Computed values

O$_{5}$Sb$_{2}$ [P2$_{1}$/c], +1.6% biaxial strain in the (100) plane, other dimensions held; DFT (PBEsol) (remark: doubtful: this method may have relaxed the cell to another structure than the given one); calculated minimum direct energy gap 0.328 eV